{"compound": "LaAsTe", "space_group": "Pnma", "system": "(112) surface", "method": "r²SCAN", "surface energy [J/m²]": 0.67}
{"compound": "SrPd2Zn3", "space_group": "P6/mmm", "system": "(21-32) surface", "method": "r²SCAN", "surface energy [J/m²]": 1.05}
{"compound": "Ti3Ni4Ga2(01-11) surface", "space_group": "P-3m1, no. 164", "system": "non-spin-polarized", "method": "r²SCAN", "surface energy [J/m²]": 2.15}
{"compound": "RuGa3(112) surface", "space_group": "P42/mnm, no. 136", "method": "r²SCAN", "surface energy [J/m²]": 1.54}
{"compound": "Pd2HfGa(110) surface", "space_group": "Fm-3m, no. 225", "method": "r²SCAN", "surface energy [J/m²]": 1.51}
{"compound": "Sc3Te(010) surface", "space_group": "Cmcm, no. 63", "method": "r²SCAN", "surface energy [J/m²]": 0.89}
{"compound": "ZnBe4Te5(130) surface", "space_group": "I-4, no. 82", "method": "r2SCAN+rVV10", "surface energy [J/m²]": 0.71}
{"compound": "AuHf7O16(110) surface", "space_group": "P1, no. 1", "method": "r²SCAN", "surface energy [J/m²]": 1.42}